{"compound": "Ca2Pd5Ge2", "space_group": "P4/mmm", "method": "DFT-r2SCAN", "interband ε2 (3 eV)": 8.2, "interband ε2 (5 eV)": 5.5}
{"compound": "Ti4TaGe3", "space_group": "I4/mcm", "method": "DFT-r2SCAN", "interband ε2 (0.5 eV)": 65, "interband ε2 (0.75 eV)": 40, "interband ε2 (1 eV)": 28, "interband ε2 (1.25 eV)": 26, "interband ε2 (1.5 eV)": 20, "interband ε2 (2 eV)": 17}
{"compound": "Mg₃Ag₂Al₄", "space_group": "C2/m", "method": "DFT-r2SCAN", "interband ε2 (3 eV)": 11, "interband ε2 (5 eV)": 2.0}
{"compound": "CaPdAu₂", "space_group": "P4/mmm", "method": "DFT-r2SCAN", "interband ε2 (0.5 eV)": 52, "interband ε2 (0.75 eV)": 40, "interband ε2 (1 eV)": 38, "interband ε2 (1.25 eV)": 31, "interband ε2 (1.5 eV)": 25, "interband ε2 (2 eV)": 9.4}
{"compound": "Ca₄Cu₃Ag", "space_group": "Pmm2", "method": "DFT-r2SCAN", "interband ε2 (3 eV)": 4.0, "interband ε2 (5 eV)": 2.6}
{"compound": "CaPd2P", "space_group": "Cmcm", "method": "DFT-r2SCAN", "interband ε2 (3 eV)": 7.8, "interband ε2 (5 eV)": 5.8}
{"compound": "CaPd₃Au", "space_group": "Imma", "method": "DFT-r2SCAN", "interband ε2 (0.5 eV)": 55, "interband ε2 (0.75 eV)": 30, "interband ε2 (1 eV)": 23, "interband ε2 (1.25 eV)": 22, "interband ε2 (1.5 eV)": 21, "interband ε2 (2 eV)": 18}
{"compound": "Y₂SnC", "space_group": "R-3m", "method": "DFT-r2SCAN", "interband ε2 (0.5 eV)": 0.00, "interband ε2 (0.75 eV)": 2.4, "interband ε2 (1 eV)": 14, "interband ε2 (1.25 eV)": 17, "interband ε2 (1.5 eV)": 20, "interband ε2 (2 eV)": 11}
{"compound": "ZrRuGa", "space_group": "P-62m", "method": "DFT-r2SCAN", "interband ε2 (0.5 eV)": 58, "interband ε2 (0.75 eV)": 33, "interband ε2 (1 eV)": 36, "interband ε2 (1.25 eV)": 29, "interband ε2 (1.5 eV)": 21, "interband ε2 (2 eV)": 16}
{"compound": "CaAgTl", "space_group": "P-6m2", "method": "DFT-r2SCAN", "interband ε2 (3 eV)": 4.2, "interband ε2 (5 eV)": 4.5}
{"compound": "Y2MgPd3Al4", "space_group": "P-4m2", "method": "DFT-r2SCAN", "interband ε2 (0.5 eV)": 92, "interband ε2 (0.75 eV)": 49, "interband ε2 (1 eV)": 28, "interband ε2 (1.25 eV)": 22, "interband ε2 (1.5 eV)": 14, "interband ε2 (2 eV)": 7.8}
{"compound": "Mg₅Zn", "space_group": "Cm", "method": "DFT-r2SCAN", "interband ε2 (3 eV)": 2.8, "interband ε2 (5 eV)": 0.54}
{"compound": "Ni₂TiSn", "space_group": "P6₃/mmc", "method": "DFT-r2SCAN", "interband ε2 (0.5 eV)": 21, "interband ε2 (0.75 eV)": 28, "interband ε2 (1 eV)": 36, "interband ε2 (1.25 eV)": 17, "interband ε2 (1.5 eV)": 17, "interband ε2 (2 eV)": 28}
{"compound": "Sr₃Hg₂", "space_group": "P4/mbm", "method": "DFT-r2SCAN", "interband ε2 (3 eV)": 1.5, "interband ε2 (5 eV)": 3.9}
{"compound": "Y₃Ni₄Cu₂", "space_group": "C2/m", "method": "DFT-r2SCAN", "interband ε2 (0.5 eV)": 82, "interband ε2 (0.75 eV)": 50, "interband ε2 (1 eV)": 34, "interband ε2 (1.25 eV)": 30, "interband ε2 (1.5 eV)": 26, "interband ε2 (2 eV)": 19}
{"compound": "Cu₆Ag", "space_group": "Immm", "method": "DFT-r2SCAN", "interband ε2 (3 eV)": 6.3, "interband ε2 (5 eV)": 6.1}
{"compound": "BaRhCu", "space_group": "P-6m2", "method": "DFT-r2SCAN", "interband ε2 (0.5 eV)": 36, "interband ε2 (0.75 eV)": 20, "interband ε2 (1 eV)": 25, "interband ε2 (1.25 eV)": 20, "interband ε2 (1.5 eV)": 18, "interband ε2 (2 eV)": 16}
{"compound": "Ti₂IrPdCu₂Al₂", "space_group": "P-4m2", "method": "DFT-r2SCAN", "interband ε2 (3 eV)": 12, "interband ε2 (5 eV)": 13}
{"compound": "YRhAs", "space_group": "P-62m", "method": "DFT-r2SCAN", "interband ε2 (0.5 eV)": 33, "interband ε2 (0.75 eV)": 20, "interband ε2 (1 eV)": 9.9, "interband ε2 (1.25 eV)": 10, "interband ε2 (1.5 eV)": 14, "interband ε2 (2 eV)": 13}
{"compound": "Mg₈NiAg₂", "space_group": "C2/m", "method": "DFT-r2SCAN", "interband ε2 (0.5 eV)": 118, "interband ε2 (0.75 eV)": 45, "interband ε2 (1 eV)": 24, "interband ε2 (1.25 eV)": 20, "interband ε2 (1.5 eV)": 24, "interband ε2 (2 eV)": 21}
{"compound": "TiNb₂Pd₈", "space_group": "C2/m", "method": "DFT-r2SCAN", "interband ε2 (3 eV)": 25, "interband ε2 (5 eV)": 8.0}
{"compound": "Tm₃Sb", "space_group": "P4₂/n", "method": "r2SCAN+rVV10", "interband ε2 (3 eV)": 9.5, "interband ε2 (5 eV)": 7.4}
{"compound": "LaPdGaGe₂", "space_group": "I-4m2", "method": "DFT-r2SCAN", "interband ε2 (0.5 eV)": 68, "interband ε2 (0.75 eV)": 47, "interband ε2 (1 eV)": 49, "interband ε2 (1.25 eV)": 37, "interband ε2 (1.5 eV)": 26, "interband ε2 (2 eV)": 22}
{"compound": "Zr₄PdPt", "space_group": "Cmmm", "method": "DFT-r2SCAN", "interband ε2 (0.5 eV)": 40, "interband ε2 (0.75 eV)": 45, "interband ε2 (1 eV)": 40, "interband ε2 (1.25 eV)": 32, "interband ε2 (1.5 eV)": 34, "interband ε2 (2 eV)": 27}
{"compound": "Y₈GeSb₄Se₃", "space_group": "R-3m", "method": "r2SCAN+rVV10", "interband ε2 (3 eV)": 9.2, "interband ε2 (5 eV)": 9.1}
{"compound": "WMoRu₆", "space_group": "P-6m2", "method": "DFT-r2SCAN", "interband ε2 (0.5 eV)": 131, "interband ε2 (0.75 eV)": 50, "interband ε2 (1 eV)": 50, "interband ε2 (1.25 eV)": 48, "interband ε2 (1.5 eV)": 39, "interband ε2 (2 eV)": 41}
{"compound": "La₂Y₄Sb₃N₂", "space_group": "I4/mmm", "method": "r2SCAN+rVV10", "interband ε2 (0.5 eV)": 15, "interband ε2 (0.75 eV)": 22, "interband ε2 (1 eV)": 12, "interband ε2 (1.25 eV)": 6.4, "interband ε2 (1.5 eV)": 4.3, "interband ε2 (2 eV)": 6.8}
{"compound": "NiCu₂Au₂", "space_group": "C2/m", "method": "DFT-r2SCAN", "interband ε2 (0.5 eV)": 29, "interband ε2 (0.75 eV)": 23, "interband ε2 (1 eV)": 21, "interband ε2 (1.25 eV)": 23, "interband ε2 (1.5 eV)": 27, "interband ε2 (2 eV)": 18}
{"compound": "Sc₆GeSb₂Te₃", "space_group": "C2/m", "method": "DFT-r2SCAN", "interband ε2 (0.5 eV)": 5.0, "interband ε2 (0.75 eV)": 3.0, "interband ε2 (1 eV)": 5.2, "interband ε2 (1.25 eV)": 8.3, "interband ε2 (1.5 eV)": 9.7, "interband ε2 (2 eV)": 12}
{"compound": "Hf₂AsPS₂", "space_group": "Imm2", "method": "DFT-r2SCAN", "interband ε2 (0.5 eV)": 20, "interband ε2 (0.75 eV)": 9.1, "interband ε2 (1 eV)": 7.4, "interband ε2 (1.25 eV)": 6.4, "interband ε2 (1.5 eV)": 5.7, "interband ε2 (2 eV)": 7.0}
{"compound": "Y₄CuSn₈", "space_group": "Pmm2", "method": "DFT-r2SCAN", "interband ε2 (3 eV)": 15, "interband ε2 (5 eV)": 7.7}
{"compound": "Sm₂Al₃Ge₄", "space_group": "Cmce", "method": "DFT-r2SCAN", "interband ε2 (3 eV)": 23, "interband ε2 (5 eV)": 8.2}